Simulation summary

Compound & System & Method & Remark & Result \\
\hline
interstitial O in amorphous In-Ga-Zn oxide (In:Ga:Zn = 1:3:6) & at a site where it rests at charge 0 as a peroxide ion, with O bonded to Ga at 1.95 Å, Zn at 2.00 Å, Zn at 2.23 Å, and O bonded to In at 2.31 Å, In at 2.36 Å, Fermi level at the conduction band minimum, against ½O2 & HSE06 (relaxed in HSE06) & a learned potential made the glass; not checked against measurements, and a related check on crystals missed; one site in one model; includes a lasting rearrangement of the glass & formation energy (charge -2) -1.26 eV \\
Si2H6 on θ = 0.25 ML O (fcc hollows, 2×2) on Ir(111) & coverage 0.98 per nm², reacted: split into SiOH (with O from the surface, on Ir), 4 × H (on Ir) and SiH (on Ir and O), 4 Si-H and 1 Si-Si bonds opened & r2SCAN+rVV10 & - & work function change on adsorption -0.54 eV \\